Calculated properties

Crystal  System  Functional  Remark  Result
bare CoSi2(111) slab whose topmost trilayer is Si–Co–Si  Br atom (in Br3Ti; bonded to Ti, and to Si of the surface; one of 2 alike) of reacted TiBr4 (split into Br3Ti (on Co and Si) and Br (on Co and Si)), coverage 0.91 × 10¹⁴ cm⁻²  PBEsol ΔSCF on r2SCAN+rVV10 geometries  not checked against measurements; other products may be lower  Br 3d5/2 binding energy shift relative to Br bonded to Ti in gas-phase TiBr4 (work function of the adsorbate-free surface added) -1.97 eV
clean TiN(100) surface  Br atom (bonded to Si, and to Ti of the surface; one of 4 alike) of intact adsorbed SiBr4, coverage 0.86 × 10¹⁴ cm⁻²  PBEsol ΔSCF on r2SCAN+rVV10 geometries  not checked against measurements; partly dissociated, with a bond stretched by over 18%; at best metastable, as a reacted form is lower  Br 3d5/2 binding energy shift relative to Br bonded to Si in gas-phase SiBr4 (work function of the adsorbate-free surface added) -4.90 eV